Calculated properties

According to r²SCAN+rVV10, K2NaSb [No. 216] has a net moment of 0.0 μB per atom. According to r²SCAN, the (210) surface of ThAu2Sn [Fm-3m] has a surface energy of 1.0 J/m².